Simulation summary

[LDA] Mg3 Zr2 in No. 166, +3% biaxial strain in the (0001) plane: lowest optical phonon at the zone centre (negative if imaginary) = 68.02 cm⁻¹
[PBEsol] Al2 Ba2 Cu1 Zn1 in No. 187: lowest optical phonon at the zone centre (negative if imaginary) = 50.29 cm⁻¹, resistivity from phonons at 300 K (in the basal plane) = 52.08 μΩ cm, electron-phonon coupling constant λ = 0.915, electrons' mean free path at 300 K = 2.467 nm
[r2SCAN] In2Se in P-3m1: lowest optical phonon at the zone centre (negative if imaginary) = 80.72 cm⁻¹
[PBEsol] Ag4 Sc1 Y1 in No. 12, +1% biaxial strain in the (010) plane: lowest optical phonon at the zone centre (negative if imaginary) = 77.50 cm⁻¹
[PBEsol] Hg1 Sn2 Te4 Zn1 in No. 12: lowest optical phonon at the zone centre (negative if imaginary) = 45.81 cm⁻¹
[PBEsol] As1 La2 Te1 in No. 123: lowest optical phonon at the zone centre (negative if imaginary) = 62.48 cm⁻¹, resistivity from phonons at 300 K (in the basal plane) = 20.73 μΩ cm, resistivity from phonons at 300 K (along c) = 22.52 μΩ cm, electron-phonon coupling constant λ = 0.242, electrons' mean free path at 300 K = 10.09 nm
[SevenNet-l3i5 (machine-learned potential)] Co2 P2 Y1 in No. 139, -0.8% biaxial strain in the (100) plane: lowest optical phonon at the zone centre (negative if imaginary) = 153.5 cm⁻¹
[r2SCAN] RbAgF6 in R-3m, at 1.5 GPa: lowest optical phonon at the zone centre (negative if imaginary) = -59.36 cm⁻¹, mean electronic relative permittivity = 2.758, long-wavelength refractive index (mean over directions) = 1.661